Simulation summary

* methylated amorphous SiO2 (a model of SiOCH), with 2.8 Si-CH3 and 1.4 OH per nm², reaction O-H* + Ru(EtCp)2 → O-Ru(EtCp)* + EtCpH (Ru(EtCp)2 = bis(ethylcyclopentadienyl)ruthenium) at a full inhibitor layer of 1,3-diisopropylimidazol-2-ylidene (bound by IiPr + H* → C9H17N2*; 0.7 per nm²), 1.45 nm² cell: rev-vdW-DF2//r²SCAN+rVV10 (remark: not checked against measurements; one patch of a glass that a learned potential made; the slab may have a lower form) transition-state energy (relative to the separated reactants) 2.12 eV, activation barrier (from the adsorbed state) 2.91 eV, shift of the transition-state energy by the inhibitor (inhibited less uninhibited surface, each at its best site) 0.92 eV, reaction energy (from the separated reactants to the adsorbed products) 1.37 eV, reaction energy (from the separated reactants to the separated products) 2.73 eV